Calculated properties

HSE run on ZrAsTe (space group Immm) finished: calculated energy gap = 0.00 eV